Simulation summary

HISS gives Nb on Hf's site next to a vacancy of O in monoclinic HfO2 in P21/c (on the O site with 4 Hf neighbours at a mean 2.20 Å, net spin 2 μB at charge -1 and 1 μB at charge -2) a total mass-weighted distortion ΔQ (-1/-2) of 2.43 amu^½ Å and a maximum atomic displacement between charge states -1 and -2 of 0.16 Å.